Simulation summary

formula, system, theory, mean bond length from Cu to HS [Å], mean bond length ⟨Cu–O_w⟩ [Å], number of hydrogen bonds donated to outer-sphere water molecules, number of H-bonds accepted by the solute from the outer waters
aqueous [Cu(HS)(H2O)], "linear, singlet; ligand, in any protonation state: sulfide", B3LYP-D4/C-PCM with 12 explicit outer waters, 2.170, 1.940, 2, 4